Cu2O [Pn-3m], point defect Na_{i}, ground-state configuration along the migration path by DFT-HSE06 (remark: not checked against measurements) → lowest diagonal component of the elastic dipole tensor in its principal axes, for charge state +1 and a Fermi level at the valence band edge (positive if it swells the crystal) 0.7 eV, second-largest principal value of the elastic dipole tensor Pij at q = +1 with the Fermi level at the valence band edge (positive sign for expansion) 1.6 eV, highest elastic dipole principal value for the defect with charge +1, Fermi level at the top of the valence band (expansion positive) 4.9 eV
zinc-blende GaAs [F-43m], interstitial H, in the lowest form on its migration path by DFT-PBEsol (remark: the same calculation in r2SCAN missed its lab check) → lowest diagonal component of the elastic dipole tensor in its principal axes, for charge state +1 and a Fermi level at the valence band edge (positive if it swells the crystal) 4.6 eV, second-largest principal value of the elastic dipole tensor Pij at q = +1 with the Fermi level at the valence band edge (positive sign for expansion) 4.6 eV, highest elastic dipole principal value for the defect with charge +1, Fermi level at the top of the valence band (expansion positive) 7.9 eV
bcc Ta, (Si_{Ta} + V_{Ta}) complex, ground-state configuration along the migration path by RPBE (remark: a rival form or path lies close; the same calculation in PBEsol missed its lab check) → lowest eigenvalue of the elastic dipole tensor (positive for lattice expansion) -16.5 eV, P2, elastic dipole tensor eigenvalue with P1 ≤ P2 ≤ P3 (positive for expansion) -16.5 eV, highest principal component of the elastic dipole tensor, P_max (positive for expansion of the host) -15.9 eV
theta-Al2O3, point defect Cl_{i}, ground-state configuration along the migration path by DFT-r2SCAN (remark: not checked against measurements) → lowest diagonal component of the elastic dipole tensor in its principal axes, for charge state -1 and a Fermi level at the valence band edge (positive if it swells the crystal) 3.6 eV, second-largest principal value of the elastic dipole tensor Pij at q = -1 with the Fermi level at the valence band edge (positive sign for expansion) 29.1 eV, highest elastic dipole principal value for the defect with charge -1, Fermi level at the top of the valence band (expansion positive) 40.3 eV
zincblende AlAs [F-43m], (C_{As} + V_{As}) complex, lowest-energy configuration for each charge state by DD-r²SCAN (remark: the pair may not be bound; not checked against measurements) → lowest diagonal component of the elastic dipole tensor in its principal axes, for charge state -2 and a Fermi level at the valence band edge (positive if it swells the crystal) -29.3 eV, second-largest principal value of the elastic dipole tensor Pij at q = -2 with the Fermi level at the valence band edge (positive sign for expansion) -27.7 eV, highest elastic dipole principal value for the defect with charge -2, Fermi level at the top of the valence band (expansion positive) -13.8 eV
o-HfO2 [Pca21], (F_{O} + F_{O}) complex, lowest-energy configuration for each charge state by DD-r²SCAN (remark: not checked against measurements) → P_min (q = 0), lowest principal value of the elastic dipole tensor Pij (P > 0 for expansion) -0.9 eV, intermediate eigenvalue of the elastic dipole tensor in charge state 0 (positive for lattice expansion) 2.8 eV, highest principal component of the elastic dipole tensor, P_max (charge state 0, positive for expansion of the host) 7.2 eV
diamond cubic Si [Fd-3m], As on Si's site next to a vacancy of Si, in its lowest form at each charge by DFT-HSE06 → lowest diagonal component of the elastic dipole tensor in its principal axes, for charge state +1 and a Fermi level at the valence band edge (positive if it swells the crystal) -17.9 eV, second-largest principal value of the elastic dipole tensor Pij at q = +1 with the Fermi level at the valence band edge (positive sign for expansion) -7.2 eV, highest elastic dipole principal value for the defect with charge +1, Fermi level at the top of the valence band (expansion positive) 3.8 eV
wurtzite GaN [P63mc], point defect Fe_{i}, ground-state configuration along the migration path by DFT-HSE06 (remark: the supercell may bias an open shell's anisotropy; not checked against measurements) → lowest diagonal component of the elastic dipole tensor in its principal axes, for charge state +2 and a Fermi level at the valence band edge (positive if it swells the crystal) 13.5 eV, second-largest principal value of the elastic dipole tensor Pij at q = +2 with the Fermi level at the valence band edge (positive sign for expansion) 18.8 eV, highest elastic dipole principal value for the defect with charge +2, Fermi level at the top of the valence band (expansion positive) 18.8 eV
wurtzite AlN, (O_{N} + Si_{Al}) complex, lowest-energy configuration for each charge state by DFT-HSE06 (remark: not checked against measurements) → lowest diagonal component of the elastic dipole tensor in its principal axes, for charge state -1 and a Fermi level at the valence band edge (positive if it swells the crystal) 0.3 eV, second-largest principal value of the elastic dipole tensor Pij at q = -1 with the Fermi level at the valence band edge (positive sign for expansion) 2.8 eV, highest elastic dipole principal value for the defect with charge -1, Fermi level at the top of the valence band (expansion positive) 10.3 eV
theta-CuAl2 [I4/mcm], substitutional vanadium on the Cu site by DFT-PBEsol (remark: not checked against measurements) → lowest eigenvalue of the elastic dipole tensor (positive for lattice expansion) 2.4 eV, P2, elastic dipole tensor eigenvalue with P1 ≤ P2 ≤ P3 (positive for expansion) 4.0 eV, highest principal component of the elastic dipole tensor, P_max (positive for expansion of the host) 4.0 eV
cubic CaF2, (O_{F} + H_{i}) complex, lowest-energy configuration for each charge state by DD-r²SCAN (remark: not checked against measurements) → P_min (q = 0), lowest principal value of the elastic dipole tensor Pij (P > 0 for expansion) 0.6 eV, intermediate eigenvalue of the elastic dipole tensor in charge state 0 (positive for lattice expansion) 3.3 eV, highest principal component of the elastic dipole tensor, P_max (charge state 0, positive for expansion of the host) 3.3 eV
alpha-Ti [P63/mmc], interstitial N, in the lowest form on its migration path by RPBE (remark: the same calculation in PBEsol missed its lab check) → lowest eigenvalue of the elastic dipole tensor (positive for lattice expansion) 2.4 eV, P2, elastic dipole tensor eigenvalue with P1 ≤ P2 ≤ P3 (positive for expansion) 2.4 eV, highest principal component of the elastic dipole tensor, P_max (positive for expansion of the host) 3.8 eV
C54-TiSi2, point defect Mn_{Ti} by DFT-r2SCAN (remark: not checked against measurements) → lowest eigenvalue of the elastic dipole tensor (positive for lattice expansion) -6.3 eV, P2, elastic dipole tensor eigenvalue with P1 ≤ P2 ≤ P3 (positive for expansion) -5.8 eV, highest principal component of the elastic dipole tensor, P_max (positive for expansion of the host) -4.0 eV
ordered Hf0.5Zr0.5O2 [Pc], point defect Al_{Zr}, ordered alloy, lowest-energy configuration for each charge state by DD-r²SCAN (remark: not checked against measurements) → lowest diagonal component of the elastic dipole tensor in its principal axes, for charge state -1 and a Fermi level at the valence band edge (positive if it swells the crystal) -9.0 eV, second-largest principal value of the elastic dipole tensor Pij at q = -1 with the Fermi level at the valence band edge (positive sign for expansion) -6.6 eV, highest elastic dipole principal value for the defect with charge -1, Fermi level at the top of the valence band (expansion positive) 4.0 eV
4H-SiC [P63mc], Fe on Si's site, in its lowest form at each charge by DFT-r2SCAN (remark: not checked against measurements) → P_min (q = 0), lowest principal value of the elastic dipole tensor Pij (P > 0 for expansion) -1.6 eV, intermediate eigenvalue of the elastic dipole tensor in charge state 0 (positive for lattice expansion) 6.6 eV, highest principal component of the elastic dipole tensor, P_max (charge state 0, positive for expansion of the host) 7.0 eV
beta-Si3N4 [P63/m], point defect Ta_{Si}, lowest-energy configuration for each charge state by DD-r²SCAN (remark: the spin is unsure; not checked against measurements) → lowest diagonal component of the elastic dipole tensor in its principal axes, for charge state -1 and a Fermi level at the valence band edge (positive if it swells the crystal) 10.0 eV, second-largest principal value of the elastic dipole tensor Pij at q = -1 with the Fermi level at the valence band edge (positive sign for expansion) 23.7 eV, highest elastic dipole principal value for the defect with charge -1, Fermi level at the top of the valence band (expansion positive) 24.6 eV
m-ZrO2, point defect C_{O}, lowest-energy configuration for each charge state by DD-r²SCAN (remark: not checked against measurements) → lowest diagonal component of the elastic dipole tensor in its principal axes, for charge state -2 and a Fermi level at the valence band edge (positive if it swells the crystal) 6.7 eV, second-largest principal value of the elastic dipole tensor Pij at q = -2 with the Fermi level at the valence band edge (positive sign for expansion) 7.7 eV, highest elastic dipole principal value for the defect with charge -2, Fermi level at the top of the valence band (expansion positive) 17.1 eV
MnP-type NiSi, point defect Ga_{Ni} by RPBE (remark: not checked against measurements) → lowest eigenvalue of the elastic dipole tensor (positive for lattice expansion) 5.4 eV, P2, elastic dipole tensor eigenvalue with P1 ≤ P2 ≤ P3 (positive for expansion) 9.0 eV, highest principal component of the elastic dipole tensor, P_max (positive for expansion of the host) 11.4 eV
hcp Co [P63/mmc], Sn on Co's site next to a vacancy of Co, in the lowest form on its migration path by DFT-PBEsol (remark: a rival form or path lies close; the same calculation in RPBE missed its lab check) → lowest eigenvalue of the elastic dipole tensor (positive for lattice expansion) 2.0 eV, P2, elastic dipole tensor eigenvalue with P1 ≤ P2 ≤ P3 (positive for expansion) 7.8 eV, highest principal component of the elastic dipole tensor, P_max (positive for expansion of the host) 9.1 eV
c-BN, point defect O_{i}, ground-state configuration along the migration path by DFT-r2SCAN (remark: not checked against measurements) → P_min (q = 0), lowest principal value of the elastic dipole tensor Pij (P > 0 for expansion) 15.2 eV, intermediate eigenvalue of the elastic dipole tensor in charge state 0 (positive for lattice expansion) 15.6 eV, highest principal component of the elastic dipole tensor, P_max (charge state 0, positive for expansion of the host) 44.6 eV
fcc Cu, (Pt_{Cu} + V_{Cu}) complex, ground-state configuration along the migration path by DFT-r2SCAN (remark: the same calculation in PBEsol missed its lab check) → lowest eigenvalue of the elastic dipole tensor (positive for lattice expansion) -0.1 eV, P2, elastic dipole tensor eigenvalue with P1 ≤ P2 ≤ P3 (positive for expansion) 0.7 eV, highest principal component of the elastic dipole tensor, P_max (positive for expansion of the host) 0.9 eV
beta-Ga2O3 [C2/m], Mg on Ga's site, in its lowest form at each charge by HSEsol (remark: not checked against measurements) → lowest diagonal component of the elastic dipole tensor in its principal axes, for charge state -1 and a Fermi level at the valence band edge (positive if it swells the crystal) 3.4 eV, second-largest principal value of the elastic dipole tensor Pij at q = -1 with the Fermi level at the valence band edge (positive sign for expansion) 3.6 eV, highest elastic dipole principal value for the defect with charge -1, Fermi level at the top of the valence band (expansion positive) 3.8 eV
rocksalt MgO, point defect N_{O}, lowest-energy configuration for each charge state by DD-r²SCAN (remark: the supercell may bias an open shell's anisotropy; not checked against measurements) → lowest diagonal component of the elastic dipole tensor in its principal axes, for charge state +1 and a Fermi level at the valence band edge (positive if it swells the crystal) 2.7 eV, second-largest principal value of the elastic dipole tensor Pij at q = +1 with the Fermi level at the valence band edge (positive sign for expansion) 2.7 eV, highest elastic dipole principal value for the defect with charge +1, Fermi level at the top of the valence band (expansion positive) 9.9 eV
C [Fd-3m], S on C's site, in its lowest form at each charge by DFT-r2SCAN → lowest diagonal component of the elastic dipole tensor in its principal axes, for charge state +1 and a Fermi level at the valence band edge (positive if it swells the crystal) 18.8 eV, second-largest principal value of the elastic dipole tensor Pij at q = +1 with the Fermi level at the valence band edge (positive sign for expansion) 25.4 eV, highest elastic dipole principal value for the defect with charge +1, Fermi level at the top of the valence band (expansion positive) 25.4 eV